- an O vacancy with added SH near the interface of amorphous Al2O3 on amorphous InGaZnO4, 0.2 Å into the amorphous InGaZnO4 from interface 1: TASK (remark: one site in one model; shallow levels aren't counted; the passivant doesn't stay bonded at the defect) lowest-formation-energy charge state with the Fermi level at the valence band edge of amorphous InGaZnO4 3 e, q(EF = E_CBM), a-InGaZnO4 1 e
- V_O near the a-SiO2/a-InGaZnO4 interface, model 2, 2.9 Å deep in the a-SiO2 layer measured from interface 1, bonded to 2 Si: HSE06 (remark: one site in one model; shallow levels aren't counted; includes a wider rearrangement of the stack; the carrier is trapped on other atoms nearby) lowest-formation-energy charge state with the Fermi level at the valence band edge of amorphous InGaZnO4 2 e, q(EF = E_CBM), a-InGaZnO4 0.00 e